First-principles data

HSE06+BSE predicts that O6 Ra2 Sn1 Zr1 (Fm-3m) has an index of refraction at 589 nm (excitons included) of 2.188.
DFT-r2SCAN gives In1 N1 Y3 (Pm-3m) a formation energy per atom of -1.20 eV/atom.
MS0 predicts that Al3 As1 Sb2 (P3m1) (-2.4% biaxial strain in the (0001) plane, other dimensions held) has a calculated energy band gap of 1.19 eV.
DFT-PBEsol predicts that Au6 Pd1 Zn1 (I4/mmm) has a bulk modulus of 171 GPa.